## OH-terminated 4H-SiC(0001) (one OH per surface Si atom), reaction Mo(CO)6 → Mo(CO)5* + CO, 0.98 nm² periodic slab, gas held at 10 Pa
transition-state theory on optB88-vdW//r2SCAN+rVV10 results
remark: not checked against measurements; on the hexagonally stacked one of this polytype's two terraces
Arrhenius activation energy for desorption of the gaseous product at 250 °C: 0.12 eV
log10 k$_{des}$ (k$_{des}$ in s⁻¹) for the gaseous product at 250 °C: 12.6

## a-SiO$_2$ slab with 4.1 surface OH per nm², reaction OH* + HCOOH → O2CH* + H2O, 1.45 nm² periodic slab, gas held at 10 Pa
transition-state theory on HSE06-D3(BJ)//r2SCAN+rVV10 results
remark: not checked against measurements; one patch of a glass that a learned potential made; other bonds change too; the slab has a lower form; with estimated vibrations
Arrhenius activation energy for desorption of the gaseous product at 250 °C: 0.44 eV
log10 k$_{des}$ (k$_{des}$ in s⁻¹) for the gaseous product at 250 °C: 11.4

## amorphous Al2O3 with 7.2 OH per nm², reaction O-H* + Mo(NMe2)4 → O-Mo(NMe2)3* + HNMe2 (Mo(NMe2)4 = tetrakis(dimethylamido)molybdenum) at a full inhibitor layer of bis(dimethylamino)dimethylsilane (bound by SiMe2(NMe2)2 + H* → SiC4H12N* + C2H7N; 1.8 per nm²), less one molecule per cell,, 1.11 nm² cell, gas at 10 Pa
transition-state theory on rev-vdW-DF2//r2SCAN+rVV10 results
remark: not checked against measurements; its electronic state is in doubt; one patch of a glass that a learned potential made; the slab has a lower form; with estimated vibrations
Arrhenius activation energy for desorption of the gaseous product at 250 °C: 0.71 eV
log10 k$_{des}$ (k$_{des}$ in s⁻¹) for the gaseous product at 250 °C: 12.0

## H/Si(100)-(2×1) at one H per dimer atom, reaction Si-H* + Hf(MeCp)2Me2 → Si-Hf(MeCp)2Me* + CH4 (Hf(MeCp)2Me2 = dimethylbis(methylcyclopentadienyl)hafnium), 1.18 nm² periodic slab, gas held at 10 Pa
transition-state theory on optB88-vdW//r2SCAN+rVV10 results
remark: not checked against measurements
Arrhenius activation energy for desorption of the gaseous product at 250 °C: 0.15 eV
log10 k$_{des}$ (k$_{des}$ in s⁻¹) for the gaseous product at 250 °C: 11.0

## a-HfO$_2$ slab with 6.7 surface OH per nm², reaction [C4H9S]* + HfI4 → I* + [C4H9S]HfI3 at a full inhibitor layer of butanethiol (bound by BuSH + OH* → C4H9S* + H2O; 3.3 per nm²), 1.19 nm² periodic slab, gas held at 10 Pa
transition-state theory on HSE06-D3(BJ)//r2SCAN+rVV10 results
remark: not checked against measurements; in the adsorbed product the ligand only bridges to the surface; one patch of a glass that a learned potential made; with estimated vibrations
Arrhenius activation energy for desorption of the gaseous product at 250 °C: 1.27 eV
log10 k$_{des}$ (k$_{des}$ in s⁻¹) for the gaseous product at 250 °C: 8.4

## native oxide of tungsten, modeled as amorphous WO$_3$ with 4.1 OH per nm², reaction C2H3O2* + H2O → AcOH + OH* at a full inhibitor layer of acetic acid (bound by AcOH + OH* → C2H3O2* + H2O; 3.4 per nm²), 1.46 nm² periodic slab, gas held at 10 Pa
transition-state theory on optB88-vdW//r2SCAN+rVV10 results
remark: r2SCAN+rVV10 missed its lab check on layers' densities and losses; one patch of a glass that a learned potential made; other bonds change too
Arrhenius activation energy for desorption of the gaseous product at 250 °C: 0.47 eV
log10 k$_{des}$ (k$_{des}$ in s⁻¹) for the gaseous product at 250 °C: 11.7

## a-TiO$_2$ slab with 4.1 surface OH per nm², reaction [C4H9S]* + MoO2Cl2 → Cl* + [C4H9S]MoO2Cl at a full inhibitor layer of butanethiol (bound by BuSH + OH* → C4H9S* + H2O; 2.7 per nm²), 1.46 nm² periodic slab, gas held at 10 Pa
transition-state theory on optB88-vdW//r2SCAN+rVV10 results
remark: not checked against measurements; in the adsorbed product the ligand only bridges to the surface; one patch of a glass that a learned potential made; with estimated vibrations
Arrhenius activation energy for desorption of the gaseous product at 400 °C: 1.62 eV
log10 k$_{des}$ (k$_{des}$ in s⁻¹) for the gaseous product at 400 °C: 7.4

## a-Ta$_2$O$_5$ slab with 4.7 surface OH per nm², reaction O-H* + Hf(MeCp)2Me2 → O-Hf(MeCp)2Me* + CH4 (Hf(MeCp)2Me2 = dimethylbis(methylcyclopentadienyl)hafnium), 1.27 nm² periodic slab, gas held at 10 Pa
transition-state theory on ωB97M-V//r2SCAN+rVV10 results
remark: not checked against measurements; one patch of a glass that a learned potential made; the slab has a lower form
Arrhenius activation energy for desorption of the gaseous product at 250 °C: 0.16 eV
log10 k$_{des}$ (k$_{des}$ in s⁻¹) for the gaseous product at 250 °C: 11.6

## TiN(111), with a full layer of NH in the places of the next N, reaction N-H* + MoCl5 → N-MoCl4* + HCl, 0.93 nm² cell, gas at 10 Pa
transition-state theory on r2SCAN+rVV10 results
remark: not checked against measurements
Arrhenius activation energy for desorption of the gaseous product at 250 °C: 0.38 eV
log10 of the prefactor of desorption of the gaseous product in s⁻¹ at 250 °C: 16.0
log10 k$_{des}$ (k$_{des}$ in s⁻¹) for the gaseous product at 250 °C: 12.3

## OH/NH-covered β-Si$_3$N$_4$(0001), with 6.0 OH nm⁻² and 6.0 NH nm⁻², reaction O-H* + Hf(NO3)4 → O-Hf(NO3)3* + HNO3, 1.50 nm² periodic slab, gas held at 10 Pa
transition-state theory on r2SCAN+rVV10 results
remark: not checked against measurements; the slab has a lower form
Arrhenius activation energy for desorption of the gaseous product at 250 °C: 0.76 eV
log10 of the prefactor of desorption of the gaseous product in s⁻¹ at 250 °C: 19.1
log10 k$_{des}$ (k$_{des}$ in s⁻¹) for the gaseous product at 250 °C: 11.8

## Cu$_2$O(100) slab with 5.6 bridge-bonded OH per nm² (native Cu oxide model), reaction O-H* + MoF6 → O-MoF5* + HF, 1.43 nm² periodic slab, gas held at 10 Pa
transition-state theory on HSE06-D3(BJ)//r2SCAN+rVV10 results
remark: not checked against measurements; a structure isn't fully relaxed; its electronic state is in doubt
Arrhenius activation energy for desorption of the gaseous product at 250 °C: 0.51 eV
log10 k$_{des}$ (k$_{des}$ in s⁻¹) for the gaseous product at 250 °C: 10.0

## hydroxylated monoclinic ZrO2(-111), with 4.5 bridging OH per nm², reaction C4H9O2* + H2O → C4H10O2 + OH* at a full inhibitor layer of butanal (bound by butanal + H* → C4H9O*; 3.0 per nm²), 1.33 nm² cell, gas at 10 Pa
transition-state theory on optB88-vdW//r2SCAN+rVV10 results
remark: r2SCAN+rVV10 missed its lab check on layers' densities and losses
Arrhenius activation energy for desorption of the gaseous product at 250 °C: 1.53 eV
log10 k$_{des}$ (k$_{des}$ in s⁻¹) for the gaseous product at 250 °C: 4.1

## clean Pt(111), reaction [C6H7N]* + Ru(tmm)(CO)3 → [C6H7N]Ru(tmm)(CO)2* + CO (Ru(tmm)(CO)3 = tricarbonyl(trimethylenemethane)ruthenium) at a full inhibitor layer of aniline (bound by aniline → aniline*; 1.8 per nm²), 1.67 nm² periodic slab, gas held at 10 Pa
transition-state theory on optB88-vdW//r2SCAN+rVV10 results
remark: not checked against measurements; the separated products may be too high; with estimated vibrations
Arrhenius activation energy for desorption of the gaseous product at 250 °C: 1.88 eV
log10 k$_{des}$ (k$_{des}$ in s⁻¹) for the gaseous product at 250 °C: -4.2

## bare Co(0001), reaction C4H9S* + H2O → BuSH + OH* at a full inhibitor layer of butanethiol (bound by BuSH → C4H9S* + ½ H2; 6.1 per nm²), 1.47 nm² cell, gas at 10 Pa
transition-state theory on r2SCAN+rVV10 results
remark: this method missed its lab check on layers' densities and losses
Arrhenius activation energy for desorption of the gaseous product at 250 °C: 0.87 eV
log10 of the prefactor of desorption of the gaseous product in s⁻¹ at 250 °C: 18.6
log10 k$_{des}$ (k$_{des}$ in s⁻¹) for the gaseous product at 250 °C: 10.3